DFT results

Task: estimate the GLLB-SC result for Pb2Cd6S7Se (P3m1).
Answer: orientationally averaged effective hole mass (harmonic average) 0.498 m0

Task: estimate the LDA (VWN) result for VPt3 (Pm-3m) (+2% biaxial strain in the (001) plane) (remark: doubtful).
Answer: avg. Fermi velocity v$_{F}$ 2.425 10⁵ m/s

Q: What does r²SCAN give for antiperovskite SnSr$_{3}$O (+1.5% shear strain between [110] and [001])?
A: The average nearest-neighbor distance ⟨d$_{NN}$⟩ is 2.786 Å, the minimum first-shell coordination distance d$_{min}$ of Sn is 3.624 Å and the maximum distance from Sn to its first-shell neighbors is 3.663 Å.

Q: What does HSE give for monoclinic Nb$_{4}$Ti (C2/m, no. 12) (+1.6% uniaxial strain along [100], other dimensions held)?
A: The density of states N(E) averaged over approximately E$_{F}$ ± 0.2 eV is 1.005 states/eV per atom, the strain energy per atom is 3.162 meV atom⁻¹ and the applied uniaxial stress (σ > 0 for tension) is 3.695 GPa.

Task: estimate the rev-vdW-DF2 result for tetragonal MoCu$_{2}$Te$_{4}$ (I-42m, no. 121).
Answer: heat of formation 0.0 eV per atom

Q: What does GGA-PBEsol give for tetragonal Co$_{5}$V$_{4}$Sb$_{5}$ (I-4, no. 82) (+1% biaxial strain in the (100) plane)?
A: The volume per atom is 17 Å3/atom.

Q: What does HSE give for rhombohedral CuGdO$_{2}$ (R-3m, no. 166)?
A: The orientationally averaged effective hole mass (harmonic average) is 2.361 m0 and the maximum local spin moment is 6.840 μ_B.

Q: What does SCAN+rVV10 give for tetragonal Cu$_{2}$AgScF$_{8}$ (I-4, no. 82) (+1.2% biaxial strain in the (001) plane)?
A: The net spin moment is 0.2 Bohr magnetons per atom.